DFT results

formula & case & method & remark & result \\
\hline
clean Ru(0001) surface & C atom (in C8H10O2Ru; bonded to O and Ru, and to 3 Ru of the surface; one of 2 alike) of the adsorbed product of the step Ru(dmbd)(CO)3 → Ru(dmbd)(CO)2* + CO* (dmbd = 2,3-dimethylbutadiene), coverage 0.99 × 10¹⁴ cm⁻² & RPBE ΔSCF on r2SCAN+rVV10 geometries & its lab check passed, but had no case like this; the product may have lower forms & core-level C 1s binding energy (from the Fermi level, calibrated to one measured line) 285.18 eV \\
α-cristobalite SiO2(101) with 2.4 OSiMe3 and 2.4 OH per nm² & C atom (in C2H4O2; bonded to 2 O and C, and to C of the surface) of reacted acetic acid (turned into C3H7O2 (with CH3 from the slab, on Si)), coverage 0.61 per nm² & PBEsol ΔSCF on r2SCAN+rVV10 geometries & its lab check passed, but had no case like this; one of several forms of this termination; other products may be lower & core-level C 1s binding energy (from the vacuum level of the adsorbate-free surface, calibrated to one measured line) 293.04 eV \\
clean Mo(110) surface & C atom (bonded to H, 2 C and Mo; one of 6 alike) of intact adsorbed Mo(C6H6)2, coverage 0.89 × 10¹⁴ cm⁻² & PBEsol ΔSCF on r2SCAN+rVV10 geometries & its lab check passed, but had no case like this; partly dissociated, with a bond stretched by over 18%; at best metastable, as a reacted form is lower & core-level C 1s binding energy (from the Fermi level, calibrated to one measured line) 284.70 eV \\
clean Al(111) surface & C atom (in CH3; bonded to 3 H, and to Al of the surface) of reacted InMe3 (split into C2H6In (on Al) and CH3 (on Al)), coverage 0.91 × 10¹⁴ cm⁻² & PBEsol ΔSCF on r2SCAN+rVV10 geometries & its lab check passed, but had no case like this; other products may be lower & core-level C 1s binding energy (from the Fermi level, calibrated to one measured line) 283.23 eV \\
hydroxylated monoclinic ZrO2(-111), with 4.5 bridging OH per nm² & C atom (in C12H33HfN4; bonded to 2 H, N and C; one of 4 alike) of reacted Hf(NEtMe)4 (turned into C12H33HfN4 (with H from the slab, on O and Zr)), coverage 0.75 per nm² & PBEsol ΔSCF on r2SCAN+rVV10 geometries & its lab check passed, but had no case like this; other products may be lower & core-level C 1s binding energy (from the vacuum level of the adsorbate-free surface, calibrated to one measured line) 290.39 eV \\
pristine p(2×2)-reconstructed Si(100) with buckled dimers & C atom (bonded to 2 C and N) of intact adsorbed aniline, coverage 0.85 × 10¹⁴ cm⁻² & PBEsol ΔSCF on r2SCAN+rVV10 geometries & less sure, as electrons probably drifted into a level that the hole pulls down & core-level C 1s binding energy (from the vacuum level of the adsorbate-free surface, calibrated to one measured line) 290.87 eV \\
gaseous triisopropoxyborane (B(OiPr)3) & C atom (bonded to H, O and 2 C; one of 3 alike), isolated gas-phase molecule & RPBE ΔSCF on r2SCAN+rVV10 geometries & - & core-level C 1s binding energy (from the vacuum level, calibrated to one measured line) 291.79 eV; core-level C 1s binding-energy shift (relative to C bonded to 4 H in gaseous CH4) 0.95 eV \\
bare α-Al2O3(0001) & C atom (bonded to 3 H and O) of intact adsorbed MeOH, coverage 0.73 per nm² & HSE06 ΔSCF on r2SCAN+rVV10 geometries & - & core-level C 1s binding energy (from the vacuum level of the adsorbate-free surface, calibrated to one measured line) 292.82 eV \\
am-HfO$_2$ with a surface OH concentration of 6.7 per nm² & C atom (bonded to 3 H and C) of intact adsorbed EtSH, coverage 0.84 × 10¹⁴ cm⁻² & PBEsol ΔSCF on r2SCAN+rVV10 geometries & its lab check passed, but had no case like this; one small patch, and a learned potential made the glass & core-level C 1s binding energy (from the vacuum level of the adsorbate-free surface, calibrated to one measured line) 289.66 eV \\
bare Ir(111) & C atom (in C2H6N; bonded to 3 H and N; one of 2 alike) of the adsorbed product of the step SiMe3* → SiMe2* + Me* (earlier: SiMe3(NMe2) dissociates at its bond to NMe2), coverage 0.98 per nm² & PBEsol ΔSCF on r2SCAN+rVV10 geometries & its lab check passed, but had no case like this; the product may have lower forms & core-level C 1s binding energy (from the Fermi level, calibrated to one measured line) 284.90 eV \\
amorphous InGaZnO4 with 6.9 OH per nm² & C atom (bonded to H, 2 C and Hf; one of 5 alike) of intact adsorbed HfCp(NMe2)3, coverage 0.86 per nm² & HSE06 ΔSCF on r2SCAN+rVV10 geometries & its lab check passed, but had no case like this; one small patch, and a learned potential made the glass; the surface is metastable, as it has a lower form & core-level C 1s binding energy (from the vacuum level of the adsorbate-free surface, calibrated to one measured line) 289.67 eV \\